crystal, symmetry, case, functional, remark, result
the reaction Ru(Me-amd)2(CO)2(g) + SiH4(g) → Ru(s) + SiH3N(C(CH3)(NCH3))(CH3)(g) + CH3NHCHCH2(g) + CH2NH(g) + 2 CO(g), -, "Me-amd: N,N'-dimethylacetamidinate", ωB97M(2) with measured sublimation enthalpies, the same calculation in ωB97M-V missed its lab check, 298 K reaction enthalpy 2.08 eV
Ge_Ti defect 1.3 Å beneath the Al-terminated (110) surface of Al₃Ti, -, Ge relaxes off the site, rev-vdW-DF2, this method missed its lab check on pure metals, substitution energy of Ge for Ti relative to bulk Ge and bulk Ti 1.89 eV; segregation energy relative to the equivalent site 4.0 Å below the surface (negative if this site is favored) -0.04 eV
gaseous Al(nPr)Cl, -, name: chloro(propyl)aluminium, r²SCAN-D4//ωB97X-D3(BJ), not checked against measurements, VIE 7.59 eV; vertical electron affinity 0.90 eV; adiabatic electron affinity 1.32 eV; vertical electron detachment energy of the anion 1.65 eV
Ce-alloyed polar Pca2₁ Hf₀.₅Zr₀.₅O₂ with Ce on 12.5% of cation sites, -, "(001) film at 0% biaxial strain, one quasi-random Hf14Zr14Ce4O64 cell, single domain, axis 1 the long one and 3 along the polarization as counted from fluorite", r2SCAN meta-GGA, not checked against measurements, elastic stiffness coefficient c44 (Voigt notation) 84 GPa; elastic stiffness coefficient c55 (Voigt notation) 76 GPa; elastic stiffness coefficient c66 (Voigt notation) 112 GPa
β-Si₃N₄(0001) with 6.0 OH/nm² and 6.0 NH/nm², -, "MoO2Cl2 adsorbed on a full inhibitor layer of (dimethylamino)trimethylsilane (bound by SiMe3(NMe2) + H* → SiC3H9* + C2H7N; 2.0 per nm²), 1.50 nm² cell", optB88-vdW//r²SCAN+rVV10, not checked against measurements; the slab has a lower form, non-dissociative adsorption energy (negative if bound) -0.47 eV
monoclinic HfO₂, -, "phosphorus on the oxygen site, charge +2, spin 1/2, on the O site with 3 Hf at a mean 2.08 Å, about C1 symmetry", HSE06 hybrid DFT, this charge is never the stable one, sum of Hf atomic spin populations 0.13 electrons; sum of O atomic spin populations 0.30 electrons; sum of P atomic spin populations 0.57 electrons
gas-phase dissociative ionization e⁻ + SiMe(NC4H8) → SiMe⁺ + NC4H8 + 2 e⁻, -, ligand: pyrrolidino, r²SCAN-D4//ωB97X-D3(BJ), not checked against measurements, reaction threshold energy from thermochemistry at 0 K 10.91 eV
cubic Rh, No. 225, "freestanding 3.08-nm-thick (111)-oriented thin film, 14 atomic layers, 300 K, current along [10-1]", r2SCAN meta-GGA, "not checked against measurements; magnetic here, unlike the bulk, perhaps spuriously; functionals differ widely on its moments", ballistic conductance per unit width G/W 72.6 G₀/nm; ballistic conductance per unit area 1.83 ×10¹⁵ S/m²; ratio of ballistic conductance per cross-sectional area to that of the bulk 0.791; electrical conductivity normalized to the bulk value for the same constant relaxation time 0.652; G↑/(G↑ + G↓) in the ballistic limit (↑ = majority spin) 49 %